DFT results

Nb2VS4 (Pbcm) was studied in r2SCAN+rVV10, where its G equals 81 GPa and its Young's modulus E equals 194 GPa. Within DFT (r2SCAN), GeRuO4 (C2/m) is found to have a crystal density of 6.59 g cm⁻³, an energy relative to the most stable decomposition products of 90 meV per atom and a cohesion energy of 5.01 eV per atom. Within r2SCANh, cubic Cs₂BiCu₃S₄ (#198) is found to have a ΔE_f of -0.70 eV per atom. Within DFT (r2SCAN), B28C3 (P1) is found to have a crystal density of 2.52 g cm⁻³, an energy relative to the most stable decomposition products of 32 meV per atom and a cohesion energy of 6.37 eV per atom. orthorhombic B₆As (boron subarsenide) (#63) was studied in r2SCAN+rVV10, where its ΔE_f equals -0.20 eV per atom. The (011) surface of MnCo3 (Immm) was studied in DFT (r2SCAN), where its E_surf equals 2.52 J/m². tetragonal BiCrO₄ (#109) was studied in r2SCAN+U, where its V/N equals 11.8 Å³ per atom. triclinic Ag₂HfTiO₅ (#1) was studied in DFT (r2SCAN), where its ΔE_f equals -2.34 eV per atom. Within DFT (r2SCAN), monoclinic InThMo₂N₅ (#11) is found to have a crystal density of 7.29 g cm⁻³, an energy relative to the most stable decomposition products of 83 meV per atom, a cohesion energy of 5.62 eV per atom and a total density of states (TDOS) at E_F of 0.20 per eV per atom. The (110) surface of TiRe (Pm-3m) was studied in DFT (r2SCAN), where its electron work function equals 4.73 eV. Within r2SCAN+rVV10, the (211) surface of chalcopyrite ZnSnAs2 (I-42d) is found to have an E_surf of 0.83 J/m². Within r2SCAN+rVV10, triclinic Cu₅InSe₄ (#1) is found to have a V/N of 19.4 Å³ per atom. Within DFT (r2SCAN), Nb2MnFe3 (P63/mmc) is found to have a theoretical VBM–CBM gap of 0.00 eV. Within r2SCAN+rVV10, o′-P2O5 (Pnma) is found to have a ΔE_f of -2.13 eV per atom. Measurements on P4O10 (hexagonal, R3c) find a formation enthalpy of -2984 kJ/mol (single crystal, 298.15 K, relative to white phosphorus). Within r2SCAN+rVV10, monoclinic SbTe₃ (#5) is found to have a crystal density of 6.46 g cm⁻³, an energy relative to the most stable decomposition products of 31 meV per atom and a cohesion energy of 2.63 eV per atom. The (2 1 0) facet of tetragonal FeAl (iron monoaluminide) (#123) was studied in DFT (r2SCAN), where its E_surf equals 2.06 J/m². Within DFT (r2SCAN), BaPbZr2O6 (Pmc21) is found to have a ΔE_f of -3.15 eV per atom. Within DFT (r2SCAN), B4CN4 (R-3c) is found to have a crystal density of 2.18 g cm⁻³, an energy relative to the most stable decomposition products of 59 meV per atom and a cohesion energy of 6.87 eV per atom. Within PBEsol+DMFT at 600 K with a fixed double counting, tetragonal Ti₃V₂Fe₁₀Sn₂Ge₂Sb (#139) (double counting: fixed, bands: pbesol, kelvin: 600) is found to have a share of the density of states projected onto magnetic ions at the poorer gap edge in dynamical mean-field theory (0 if there is no gap or a wide band sets it) of 0.00 %. Within DFT (r2SCAN), an orthorhombic PbGe₂O₆(0 1 1) slab (#18) is found to have an E_surf of 1.16 J/m². trigonal ScAlNb₂Te₆ (#164) was studied in r2SCAN+rVV10 (remark: the magnetic order is undecided), where its maximum local magnetic moment equals 0.46 μB, its saturation magnetisation μ_0M_s equals 0.02 T, its magnitude of the spin polarization at the Fermi level equals 43 % and its FM stabilisation energy against the most favourable competing order equals 0.0 meV per magnetic atom. rhombohedral SrThN₂ (#166) was studied in DFT (r2SCAN), where its V/N equals 18.3 Å³ per atom. orthorhombic KSeO₂F (potassium fluoroselenite) (#62) was studied in DFT (r2SCAN), where its V/N equals 17.6 Å³ per atom. cubic Ti₆IrCu (#210) was studied in DFT (r2SCAN), where its crystal density equals 7.21 g cm⁻³, its energy relative to the most stable decomposition products equals 13 meV per atom, its cohesion energy equals 5.23 eV per atom and its total density of states (TDOS) at E_F equals 0.80 per eV per atom.